First-principles data

## Ru7B3(0001)/tungsten carbide (11-20) interface
r2SCAN+rVV10 results
work per unit area to separate the interface into two free surfaces: 5.17 J/m²
shortest distance across the interface: 2.04 Å
work function of Ru7B3 minus that of WC: -0.122 eV

## cubic cadmium selenide (110)/yttrium oxide (110) interface
r2SCAN+rVV10 results
work per unit area to separate the interface into two free surfaces: 0.648 J/m²
shortest distance across the interface: 2.21 Å
interface dipole potential step ΔV: 1.45 eV

## Cmcm ScGe2(010) on Fm-3m SrS(100)
r2SCAN+rVV10 with HSE06 band edges results
remark: this method failed a lab check: a barrier's change between two metals on one substrate
n-SBH: 1.49 eV
p-SBH: 1.93 eV

## β-Ga1.75In0.25O3/β-In0.5Al0.5GaO3 heterojunction (substrate: β-Al1.5In0.5O3(010))
a dielectric-dependent hybrid + spin-orbit coupling results
ΔE_c (β-In0.5Al0.5GaO3 relative to β-Ga1.75In0.25O3): 0.0996 eV
calculated energy gap of β-Ga1.75In0.25O3: 4.84 eV
calculated energy gap of β-In0.5Al0.5GaO3: 4.70 eV